PBE+U run on monoclinic CrF2 finished: maximum local magnetic moment = 3.11 μ_B, Js = 0.00 T, ferromagnetic stabilization energy relative to the lowest competing magnetic order = -1 meV per magnetic atom; vs experiment: ordered moment 4 μB (distorted rutile, for Cr)